DFT results

When the (100) surface of TiSiO4 in P-421m (6.6 Å film) is calculated with r2SCAN+D3(BJ)-ATM, the valence band maximum below the vacuum level is 8.06 eV.
When a neutral Nb vacancy (site 1 of 2) in TaNb3Mo4 in Pmmm (32-atom cell, from the pure elements) is calculated with SG4 (remark: doubtful: it includes the strain energy of another functional's geometry), the energy of formation is 5.06 eV.